Calculated properties

Al₆OsReU₄ (P3̄m1), (101̄0) surface, film thickness 13.6 Å
functional: rVV10
density of states within about 0.2 eV of the Fermi level: 1.495 states/eV per atom
spin polarisation near the Fermi level: 12.94 %
largest spin moment on one atom: 1.050 μB

Mn₃Nb₂Si (P6₃/mmc)
functional: r²SCAN
density: 7.751 g/cm³
mean distance to the nearest neighbour: 2.542 Å
lattice constant a: 4.872 Å
lattice constant c: 7.895 Å
mean distance from Si to its 6 nearest neighbours: 2.441 Å

SnZr₃ (Pm3̄m), (111) surface, film thickness 15.3 Å
functional: r2SCAN+SOC
remark: doubtful: it includes the strain energy of another functional's geometry
surface energy: 1.5 J/m²

F₈SrY₂ (P4/mmm), neutral Y interstitial, 33 atoms/cell
functional: DSH
calculated widest gap near the Fermi level: 9.524 eV
net spin moment of the cell: 1 μB
largest spin moment on one atom: 0.138 μB

C₃Hf₆O₂ (C2/m)
functional: MACE-MPA-0 (machine-learned potential)
bulk modulus: 206 GPa

GdOs₂ (P6₃/mmc), neutral Gd vacancy, 36 atoms/cell
functional: PBEsol
mean outward shift of the defect site's first shell of neighbours: -0.034 Å
largest shift of a host atom: 0.297 Å

C₂VW (P4/mmm)
functional: r²SCAN
density: 11.00 g/cm³
mean distance to the nearest neighbour: 2.130 Å
mean distance from C to its 2 nearest neighbours: 2.130 Å

F₃InTl (C2/m), (110) surface, film thickness 12.5 Å
functional: vdW-DF3-opt1
electron affinity: 3.8 eV

Ba4Sr3Ca2 (C2/m), (010) surface, 10.0 Å film
functional: vdW-DF3-opt2
remark: doubtful: it includes the strain energy of another functional's geometry
surface energy: 0.4 J/m²

Ca2Cu3 (P-3m1)
functional: PBEsol
lowest optical phonon at the zone centre (negative if imaginary): 84.82 cm⁻¹

Br₂Cl₄Cs₂Mn (I4/mmm)
functional: MACE-MPA-0 (machine-learned potential)
volume: 35 Å³ per atom

CuNaPRb (P2₁/m), neutral Cu vacancy, 32 atoms/cell
functional: r²SCAN
net spin moment of the cell: 1 μB
largest spin moment on one atom: 0.134 μB

As₂GaIn₃P₂ (R3m), Sn substituting for P (site 1 of 4), site fraction 1/12
functional: PET-OMAD-S (machine-learned potential)
substitution energy: 1.5 eV

AlCs₂F₂H₃ (Amm2)
functional: HSE06
density: 3.352 g/cm³
mean distance to the nearest neighbour: 2.094 Å
lattice constant a: 3.939 Å
lattice constant b: 9.122 Å
lattice constant c: 9.206 Å
mean distance from F to its nearest neighbour: 1.896 Å

Cd₃S₂Se (R3), Sb substituting for Se (site 2 of 2), site fraction 1/4
functional: r2SCAN+D3(BJ)
net spin moment of the cell: 1 μB
largest spin moment on one atom: 0.252 μB

Ru₂V₃W (Cmmm), (010) surface, film thickness 19.1 Å
functional: HSE06
density of states within about 0.2 eV of the Fermi level: 0.493 states/eV per atom